Calculated properties

Crystal; System; Theory; Remark; Result
argon–xenon neutral-atom pair in isolation; lowest electronic state found, classical scattering by the repulsive part of the potential, by centre-of-mass energy; scalar-relativistic LDA; the same calculation in r2SCAN missed its lab check on noble gases' repulsion below 80 eV; "cross section for momentum transfer at an energy of 100 eV 5.15 Å²; cross section for momentum transfer at an energy of 300 eV 2.96 Å²; cross section for momentum transfer at an energy of 1000 eV 1.44 Å²; cross section for momentum transfer at an energy of 3000 eV 0.695 Å²"
an isolated pair of neutral Zr and Hg atoms; lowest electronic state found, classical scattering by the repulsive part of the potential, by centre-of-mass energy; scalar-relativistic MP2; not checked against measurements; cross section for momentum transfer at an energy of 100 eV 5.42 Å²
technetium–tin neutral-atom pair in isolation; lowest electronic state found, classical scattering by the repulsive part of the potential, by centre-of-mass energy; scalar-relativistic CCSD(T); "not checked against measurements; less sure, as one determinant describes the pair poorly"; cross section for momentum transfer at an energy of 100 eV 5.33 Å²
homonuclear pair of neutral chromium atoms in isolation; lowest electronic state found, classical scattering by the repulsive part of the potential, by centre-of-mass energy; scalar-relativistic ωB97M-V; not checked against measurements; "cross section for momentum transfer at an energy of 100 eV 2.73 Å²; cross section for momentum transfer at an energy of 300 eV 1.75 Å²; cross section for momentum transfer at an energy of 1000 eV 0.986 Å²; cross section for momentum transfer at an energy of 3000 eV 0.499 Å²"
yttrium–tantalum neutral-atom pair in isolation; lowest electronic state found, classical scattering by the repulsive part of the potential, by centre-of-mass energy; scalar-relativistic LDA; not checked against measurements; "cross section for momentum transfer at an energy of 100 eV 4.88 Å²; cross section for momentum transfer at an energy of 300 eV 3.20 Å²; cross section for momentum transfer at an energy of 1000 eV 1.84 Å²; cross section for momentum transfer at an energy of 3000 eV 1.02 Å²"
an isolated pair of neutral He and Br atoms; lowest electronic state found, classical scattering by the repulsive part of the potential, by centre-of-mass energy; scalar-relativistic CCSD(T); not checked against measurements; "cross section for momentum transfer at an energy of 100 eV 1.45 Å²; cross section for momentum transfer at an energy of 300 eV 0.713 Å²; cross section for momentum transfer at an energy of 1000 eV 0.263 Å²; cross section for momentum transfer at an energy of 3000 eV 0.0938 Å²"
silicon–krypton neutral-atom pair in isolation; lowest electronic state found, classical scattering by the repulsive part of the potential, by centre-of-mass energy; scalar-relativistic Hartree-Fock; not checked against measurements; "cross section for momentum transfer at an energy of 100 eV 3.96 Å²; cross section for momentum transfer at an energy of 300 eV 2.17 Å²; cross section for momentum transfer at an energy of 1000 eV 1.04 Å²; cross section for momentum transfer at an energy of 3000 eV 0.481 Å²"
iron–lutetium neutral-atom pair in isolation; lowest electronic state found, classical scattering by the repulsive part of the potential, by centre-of-mass energy; scalar-relativistic CCSD(T); "not checked against measurements; less sure, as one determinant describes the pair poorly"; "cross section for momentum transfer at an energy of 100 eV 3.78 Å²; cross section for momentum transfer at an energy of 300 eV 2.51 Å²"